DFT results

| formula | case | method | remark | result |
|---|---|---|---|---|
| α-cristobalite SiO2(101) surface with 4.9 single silanol groups per nm² | C atom (in a molecule with no bond to the surface; bonded to 2 H, C and Si) of intact adsorbed (3-aminopropyl)triethoxysilane, adsorbed at a surface density of 0.61 × 10¹⁴ per cm² | r2SCAN ΔSCF on r2SCAN+rVV10 geometries | its lab check passed, but had no case like this | BE(C 1s) relative to E_vac of the surface prior to adsorption (single-line experimental calibration) 289.81 eV |
| Ru(0001) surface with a 1/4 ML p(2×2) oxygen adlayer in hcp hollow sites | C atom (in C7H5O2Ru; bonded to H, 2 C and Ru; one of 5 alike) of reacted RuCpEt(CO)2 (split into C7H5O2Ru (on Ru) and C2H5 (on Ru)), adsorbed at a surface density of 0.99 × 10¹⁴ per cm² | RPBE ΔSCF on r2SCAN+rVV10 geometries | its lab check passed, but had no case like this; other products may be lower | C 1s binding energy (referenced to the Fermi level, calibrated to one measured line) 284.69 eV |